DFT results

HfCp2Cl2 adsorbed on hydroxylated α-Al2O3(0001), with 15.3 bridging OH per nm², coverage 0.73 per nm², intact
functional: r2SCAN+rVV10
shortest hydrogen bond (O-H···Cl, from the surface's H to the acceptor): 2.40 Å
largest change in Hf-C bond length on adsorption: -0.048 Å
largest change in Hf-Cl bond length on adsorption: 0.035 Å
largest change in C-C bond length on adsorption: 0.015 Å

octafluorocyclobutane adsorbed on Si(100)-(2×1), with one OH and one H on each dimer, and every OH on the same side of the row, coverage 0.85 per nm², intact
functional: r2SCAN+rVV10
shortest hydrogen bond (O-H···F, from the surface's H to the acceptor): 2.01 Å
largest change in C-F bond length on adsorption: 0.013 Å

Sn(NMe2)4 adsorbed on β-Si3N4(0001) with 6.0 OH and 6.0 NH per nm², coverage 0.67 per nm², intact
functional: r2SCAN+rVV10
remark: the surface is metastable, as it has a lower form
shortest hydrogen bond (O-H···N, from the surface's H to the acceptor): 1.62 Å
largest change in Sn-N bond length on adsorption: 0.053 Å
largest change in C-N bond length on adsorption: 0.022 Å

Ni(PF3)4 adsorbed on the α-cristobalite SiO2 (101) surface (4.9 single silanols nm⁻²), coverage 0.61 per nm², intact
functional: r2SCAN+rVV10
shortest hydrogen bond (O-H···F, from the surface's H to the acceptor): 2.16 Å
largest change in P-F bond length on adsorption: 0.017 Å

TiCl4 on the TiN(111) surface passivated by a complete layer of NH where the next N layer would be, coverage 1.08 per nm², intact
functional: r2SCAN+rVV10
remark: an idealized termination
shortest hydrogen bond (N-H···Cl, from the surface's H to the acceptor): 2.56 Å
largest change in Ti-Cl bond length on adsorption: 0.087 Å

MeOH adsorbed on AlN(0001), with NH2 on three in four of the top Al atoms and NH3 on the rest, coverage 1.00 per nm², intact
functional: r2SCAN+rVV10
remark: the slab has an unscreened polarization field
shortest hydrogen bond (O-H···N, from the adsorbate's H to the acceptor): 1.89 Å
largest change in O-H bond length on adsorption: 0.022 Å
largest change in C-H bond length on adsorption: 0.008 Å
largest change in C-O bond length on adsorption: -0.005 Å

pyridine adsorbed on 4H-SiC(0001), with one OH on each top Si atom, coverage 1.02 per nm², intact
functional: r2SCAN+rVV10
remark: an idealized termination
shortest hydrogen bond (O-H···N, from the surface's H to the acceptor): 1.75 Å